{"compound": "B4Bi2O10Sr", "space_group": "P-1", "method": "r²SCAN", "elongation of the equilibrium crystal habit": 1.04, "flatness of the equilibrium crystal habit": 1.36, "surface area fraction of the dominant form on the equilibrium crystal shape [%]": 23, "weighted surface energy of the Wulff shape [J/m2]": 0.60, "formation energy of a 5 nm nanoparticle [eV per atom]": -2.323, "degree of sphericity of the equilibrium crystal habit": 0.89}
{"compound": "Bi4Cs5LaTe10", "space_group": "Cmcm", "method": "HSE", "calculated band gap including spin-orbit coupling [eV]": 1.29}
{"compound": "Cu2Ni10Y5", "space_group": "Imm2", "system": "He at an interstitial site", "method": "r²SCAN", "Δμ_tot of the cell upon incorporation of a single He atom [μ_B]": 0.00}
{"compound": "BGaW", "space_group": "Cmcm", "system": "(170) surface", "method": "r²SCAN", "electron work function [eV]": 4.53}